{"formula": "diffusion of the interstitial C along the (112)[1-10] symmetric tilt grain boundary in C11b WSi2", "xc": "r²SCAN", "remark": "not checked against measurements", "E_segr vs the same defect in bulk WSi2 (<0 = bound) [eV]": -2.29}
{"formula": "diffusion of the Si self-interstitial along the coincidence interface of tetragonal WSi2(110) with N-terminated TiN(111)", "case": "domain-matched at 4:9 surface unit cells, 0.2° twist, TiN carrying strains of 1.2% and 0.4%", "xc": "PBEsol", "remark": "the same calculation in r2SCAN missed its lab check; an idealized interface", "E_segr vs the same defect in bulk WSi2 (<0 = bound) [eV]": -6.75}